HSE run on Cs2Tl8LuAl9Ge10O40 in P-4 finished: net magnetic moment μ = 0.00 μB per atom